ordered In0.75Al0.25N in Pmm2, no. 25, neutral Al vacancy, supercell of 32 atoms by DD-RSH-CAM -> calculated widest gap near the Fermi level 0.524 eV, calculated gap between filled and empty levels 0.524 eV, net spin moment of the cell 3 μB, largest spin moment on one atom 0.630 μB
TiTa in P4/mmm, (101) surface, 10.3 Å film by EAM (force field) -> surface energy 2.1 J/m2